Q: What does r²SCAN+rVV10 give for Ce-alloyed SrTiO₃ perovskite with 1 Ce on the Ti sublattice per 4 formula units (cell and ions fully relaxed at 0 GPa, P1) (remark: not checked against measurements)?
A: The O contribution to the valence band maximum is 0.84, the Ce contribution to the valence band maximum is 0.13 and the Ce-projected weight of the conduction band edge is 0.99.

Q: What does ωB97M-V//PBE0-D3(BJ) give for the gas-phase reaction Y(MeCp)3 + NH3 → Y(MeCp)2(NH2) + MeCpH (remark: not checked against measurements)?
A: The ΔH(298 K) of reaction is 83.1 kJ/mol, the Gibbs free energy change of the reaction at 298 K and 1 bar is 69 kJ/mol, the Gibbs free energy change of the reaction at 500 K and 1 bar is 58 kJ/mol and the Gibbs free energy change of the reaction at 700 K and 1 bar is 46 kJ/mol.

Task: estimate the hybrid DFT (HSE06) result for substrate-free 1L 2H-WSe₂ with one F adatom.
Answer: thermodynamically stable charge state with the Fermi level at mid-gap -1 e, upper limit of the stable charge-state range 1 e and most negative thermodynamically stable charge -1 e

Task: estimate the harmonic transition-state theory on rev-vdW-DF2 result for AlCl₃* + CuCl* -> AlCl₄* + Cu* on Al-terminated θ-CuAl₂ (001) (remark: this method missed its lab check on barriers; the surface itself rearranges).
Answer: common logarithm of the rate constant of the forward reaction in s⁻¹ per site, at 200 °C and unit coverages 5.7, common logarithm of the rate constant of the forward reaction in s⁻¹ per site, at 300 °C and unit coverages 6.8, common logarithm of the rate constant of the forward reaction in s⁻¹ per site, at 400 °C and unit coverages 7.6 and log10 of the backward rate constant in site⁻¹ s⁻¹ at 300 °C and unit coverages 7.9

Task: estimate the PBE0-D3(BJ)/SMD//B3LYP-D4 result for the Si-N bond-breaking reaction of the SiON model cluster Si(NHSiH₃)(OSiH₃)(OH)-NHSiH₃ by acid hydrolysis with H₃O⁺ as the aqueous etchant (associative pathway, 3 additional explicit waters, etchant concentration 1 mol/L) (remark: this method missed its lab check; in ωB97M-V/SMD it lies below a neighboring minimum, so is no barrier from that side).
Answer: free energy of the hydrogen-transfer transition state TS2 with respect to the isolated reactants at 25 °C 36.9 kJ/mol and Gibbs free energy change at 25 °C from the isolated reactants to the third transition state (transfer of hydrogen) 44.0 kJ/mol

Task: estimate the DFT (r2SCAN) result for an O atom (bonded to 3 In and 1 Zn; 3.34 Å from the defect) at interstitial H (charge -1; as H on metal; nearest metals In at 1.8 Å, In at 2.1 Å, In at 2.9 Å, In at 2.9 Å and In at 3.2 Å) in amorphous multicomponent oxide with In, Ga and Zn cations in a mole ratio of 10:1:1 (remark: not checked against measurements; a learned potential made the glass; usually not the lowest form at this charge; without the cell's charged background, about 0.2 eV higher per unit of positive charge; with the core hole its sign may differ).
Answer: initial-state O 1s core-level binding energy shift relative to the O average in the defect-free film 0.18 eV and initial-state oxygen 1s core-electron binding energy minus that of the same atom without the defect -0.11 eV

Q: What does LAK on r²SCAN geometries give for an O atom (bonded to 3 Ga; 3.50 Å from the defect) at interstitial H (charge -1; as a hydroxyl; nearest metals Ga at 2.0 Å, Ga at 2.5 Å, Ga at 2.5 Å, Ga at 3.1 Å and Ga at 3.7 Å) in a-Ga₂O₃ (remark: such values missed their lab check; a learned potential made the glass; metals trap two of the electrons, and in HSE06 such forms are almost never as stable as charge +1)?
A: The ¹⁷O C_Q is 4.89 MHz.

Task: estimate the LC-ωPBE-D3(BJ)/SMD//B3LYP-D4 result for the conversion of CH₃C(O)OOH and Ge(GeH₃)₃(SiH₂OH) to CH₃COOH and Ge(GeH₃)₃(OSiH₂OH) in an aqueous medium (1 M undissociated species in pure water, implicit solvent only) (remark: checked against only a few measurements).
Answer: ΔrG(25 °C) -436.0 kJ/mol

Task: estimate the rev-vdW-DF2//r²SCAN+rVV10 result for dichlorobis(cyclopentadienyl)hafnium adsorbed on a full inhibitor layer of aniline (bound by aniline + OH* → C6H6N* + H2O; 4.2 per nm²) on a-HfO₂ (6.7 OH/nm²) (surface cell area 1.19 nm²) (remark: not checked against measurements; one patch of a glass that a learned potential made).
Answer: molecular E_ads, negative for exothermic adsorption -0.63 eV

Task: estimate the RPBE on rescaled rev-vdW-DF2 geometries result for substitutional P at the Ta site 1.2 Å below the Si-terminated TaSi₂(10-12) surface (P displaced from the lattice site after relaxation) (remark: the same calculation in rev-vdW-DF2 missed its lab check on pure metals; metastable, as the impurity lies lower away from the site; reference state: metastable, as a structure with a displaced host atom lies lower).
Answer: segregation energy ΔE_seg referenced to a like site 4.2 Å beneath the surface (negative values favour this site) -1.48 eV

Q: What does transition-state theory on r²SCAN+rVV10 give for the reaction O-H* + Ru(tmm)(CO)3 → O-Ru(CO)3(tmm·H)* (Ru(tmm)(CO)3 = tricarbonyl(trimethylenemethane)ruthenium) at a full inhibitor layer of acetic acid (bound by AcOH + OH* → C2H3O2* + H2O; 0.7 per nm²) on methylated a-SiO₂ representing SiOCH, with surface densities of 2.8 nm⁻² for Si-CH₃ and 1.4 nm⁻² for OH (A = 1.45 nm², P = 10 Pa) (remark: not checked against measurements; one patch of a glass that a learned potential made; the slab may have a lower form; with estimated vibrations)?
A: The log10(ν / s⁻¹) of the reaction out of the adsorbed state at 250 °C is 13.1 and the log10 of the rate constant from the adsorbed state in s⁻¹ at 250 °C is -11.4.

Q: What does r²SCAN + Boltzmann transport with a constant mean free path give for Lu₅Ge₃ (P6₃/mcm) (DFT-r2SCAN optimised crystal structure) (remark: this method missed its lab check)?
A: The normal Hall coefficient at 295 K (low field along a, negative for n-type conduction) is -7.00 ×10⁻¹⁰ m³/C, the weak-field ordinary Hall constant at 295 K for a c-axis field (positive if hole-like) is -22.2 ×10⁻¹⁰ m³/C and the ordinary Hall effect (OHE) coefficient averaged over orientations at 295 K (weak field, negative for electrons) is -12.1 ×10⁻¹⁰ m³/C.

Task: estimate the r²SCAN-D4//ωB97X-D3(BJ) result for the gas-phase dissociative ionization e⁻ + SiF3 → SiF2⁺ + F + 2 e⁻ (remark: not checked against measurements).
Answer: thermodynamic energy threshold E_thr at 0 K 15.23 eV

Task: estimate the rev-vdW-DF2 result for the reaction Ni(tmeda)Cl2* + H* → Ni(tmeda)Cl* + HCl* on Si-terminated NiSi2(111) (tmeda: tetramethylethylenediamine) (remark: this method missed its lab check; a lower path, on which other bonds change too, may exist; only an estimate, as no saddle converged; further bonds break past the saddle).
Answer: activation energy relative to the separately adsorbed reactants 0.71 eV

Task: estimate the DFT (LDA) result for polar o-HfO₂ with 6.25% of the cations replaced by Y and 1.56% of the O sites left vacant as compensation ((111) film with εxx = εyy = +1% in the film plane, one quasirandom Hf₃₀Y₂O₆₃ supercell, monodomain, index 1 for the long axis, index 3 for the polarization direction relative to fluorite) (remark: not checked against measurements).
Answer: stiffness tensor element c44 87 GPa, stiffness tensor element c55 81 GPa and stiffness tensor element c66 120 GPa

Task: estimate the ωB97M-V/C-PCM//B3LYP-D4 result for the cleavage of the Si–F bond in the Si(SiH₃)₃–F cluster model of halogen-etched silicon by OH⁻ in aqueous solution (associative pathway, 4 additional explicit waters, etchant concentration 1 mol/L) (remark: this method missed its lab check).
Answer: overall free-energy barrier ΔG‡ (25 °C, largest climb from the reactants or any earlier minimum) 17.5 kJ/mol and log10 of the Eyring rate constant per bond (s⁻¹) at 25 °C and 1 M etchant 9.7

Q: What does rev-vdW-DF2 give for Si-terminated Mo₅Si₃(110) with an adlayer of CH₃ (supercell area of 1.01 nm²)?
A: The work function Φ at 10.9 nm⁻² is 3.61 eV and the Δq_Bader per adsorbate (mean, negative for electron gain) at 10.9 nm⁻² is -0.60 e.

Task: estimate the PBEsol on HSE06 geometries result for V_Si–S_Si in diamond cubic silicon (charge -1, spin 1/2, about Cs symmetry, nucleus: Si with 3 Si at 2.36 to 2.43 Å, with the most spin, mean of 2 alike) (remark: not a gapped ground state in this method; sensitive to the k-mesh).
Answer: local spin population from Voronoi analysis 0.097 electrons

Task: estimate the B3LYP-D4/C-PCM result for TS1 (GeCl₂(OH)-OGeH₃ + HF, Ge–O cleavage, GeO₂ cluster model, aq.) (3 further explicit waters, etchant at 1 mol/L, associative path; at this point: Ge-F forms and 2 H transfers).
Answer: length of the Ge–O bond to the leaving group 1.757 Å, magnitude of the imaginary frequency ν‡ 159 cm^-1, d(Ge–F) of the forming bond 2.430 Å and angle between the forming bond and the leaving-group bond 81 deg

Task: estimate the r²SCAN ΔSCF on r²SCAN+rVV10 geometries result for a surface Mo atom (bonded to H and 10 Mo, and to C and Al of the adsorbate; 0.1 Å above the adsorbate-free surface's top heavy atom) beside reacted AlEt3 (split into C4H10Al (on Mo) and C2H5 (on Mo)) on bare Mo(110) slab (adsorbate coverage of 0.89 per nm²) (remark: its lab check passed, but had no case like this; other products may be lower).
Answer: binding energy Eb of the molybdenum 3d5/2 level with respect to the Fermi energy after calibration to one experimental line 227.78 eV, molybdenum 3d5/2 core-electron binding energy shift (ΔCEBE) from the same level in the substrate -0.11 eV, initial-state component of the Mo 3d5/2 binding energy shift with respect to the substrate line -0.03 eV and relaxation contribution to the Mo 3d5/2 chemical shift with respect to the substrate peak -0.08 eV

Q: What does PBEsol + Boltzmann transport with a constant mean free path give for LaZn₅ (P6/mmm) (DFT-r2SCAN optimised crystal structure) (remark: not checked against measurements)?
A: The Δρ⊥/ρ0 (orbital, averaged over three axes, Bλ = 100 T·nm) is 1.9 %, the Δρ⊥/ρ0 (orbital, averaged over three axes, Bλ = 1000 T·nm) is 44 %, the ordinary (orbital) longitudinal magnetoresistance averaged over three axes at a field–mean-free-path product of 100 T nm is 0.80 % and the ordinary (orbital) longitudinal magnetoresistance averaged over three axes at a field–mean-free-path product of 1000 T nm is 16 %.

Task: estimate the rev-vdW-DF2 on r²SCAN+rVV10 geometries result for the reaction Si-N + NH3 → Si-NH2 + H-N of one molecule with one Si-N bond in Si₄O₅N₂ (amorphous) (single bond of length 1.81 Å chosen for a low saddle-point energy, nearest neighbours 2 O and 2 N for the attacked Si and 3 Si for the leaving N, angles to the bond at the latter 86° and 150°) (remark: barely checked against measurements; a learned potential made the glass; other bonds change too; probably about 0.2 eV too low, to judge by coupled cluster on molecules; includes the molecule's move from another atom, where it may react more easily).
Answer: ETS − E(lowest state of the molecule beside the bond) 1.32 eV

Task: estimate the RPBE//rev-vdW-DF2 result for OSiO adspecies on the Si termination of CoSi₂(111) (remark: the same calculation in rev-vdW-DF2 missed its lab check).
Answer: energy of formation from H₂O(g), SiH₄(g) and H₂(g) -1.57 eV

Q: What does DFT-PBEsol give for fcc Rh symmetric tilt Σ5 (210)/[001] GB with W solute (Γ = 1/0.81 atoms/nm²) (remark: only its sign in r2SCAN was checked against measurements)?
A: The Rice-Wang strengthening energy per solute atom (positive = strengthening, negative = embrittling), solute in its most stable site on either fracture surface is -0.19 eV.